Simulation summary

## oxygen vacancy near the a-Al2O3/a-InGa3Zn2O8 interface, a-InGa3Zn2O8 side, 5.0 Å from interface 1, local coordination 2 Ga + 2 Zn
HSE06 results
remark: one site in one model; includes a wider rearrangement of the stack; not converged with the cell's size; a lower structure may be missing; this method missed its lab check
effective correlation energy U (charge +1): -0.95 eV

## interstitial O in amorphous In-Ga-Zn-O with an In:Ga:Zn atomic ratio of 4:2:3, at the position where it settles into a peroxide moiety at charge 0, one O bridging In atoms at 2.11 and 2.29 Å, the other bridging In atoms at 2.17 and 2.21 Å
HISS results
remark: a learned potential made the glass; not checked against measurements, and a related check on crystals missed; a single hole may be bound too weakly; one site in one model
effective correlation energy U: -0.44 eV

## O2 interstitial in amorphous In-Ga oxide with a cation ratio of In:Ga = 3:1, cavity-adjacent position occupied in the 0 charge state by spin-triplet O2, both O atoms uncoordinated by metal
HISS results
remark: a learned potential made the glass; not checked against measurements, and a related check on crystals missed; one site in one model
effective correlation energy U: 0.61 eV

## interstitial O in amorphous In-Ga-Zn-O with an In:Ga:Zn atomic ratio of 1:2:1, site geometry at q = 0: peroxide, O(1)–Ga 1.91, 2.11 Å, O(2)–Ga 1.95 Å, O(2)–Zn 2.03 Å
HISS results
remark: a learned potential made the glass; not checked against measurements, and a related check on crystals missed; a single hole may be bound too weakly; one site in one model; includes a lasting rearrangement of the glass
effective correlation energy U: -1.24 eV

## interstitial O in amorphous InGaZnO4 of low density (4.75 g/cm³), at a site where it rests at charge 0 as a peroxide ion, with O bonded to Ga at 1.94 Å, Zn at 2.21 Å, and O bonded to Ga at 2.05 Å, In at 2.21 Å
DD-PBE0 results
remark: a learned potential made the glass; not checked against measurements, and a related check on crystals missed; a single hole may be bound too weakly; one site in one model; includes a lasting rearrangement of the glass
effective correlation energy U: -0.06 eV

## an O vacancy near the interface of monoclinic HfO2(001) on amorphous SiO2, 0.7 Å into the monoclinic HfO2 from interface 1, at a site bonded to 2 Hf
TASK results
remark: one site in one model; the same calculation in HSE06 missed its lab check
effective correlation energy U (charge +1): 0.65 eV

## dangling bond of Ge3≡Ge• type near the Ge(001)/HfO2 interface, depth 0.6 Å in the Ge, lower (001) face against HfO2, interface 2
HSE06 results
remark: one site in one model; this method failed its lab check on Si and SiC
effective correlation energy U (charge 0): 0.25 eV

## Ga vacancy near the interface of Al2O3 on GaN(0001), 6.1 Å into the GaN from interface 1 (Ga-face (0001) GaN against Al2O3), site bonded to 4 N
TASK results
remark: one site in one model; the defect moves or rebonds away from this site; not converged with the cell's size; a broken-symmetry spin state; the same calculation in HSE06 missed its lab check
effective correlation energy U (charge +2): 0.02 eV
effective correlation energy U (charge +1): -0.27 eV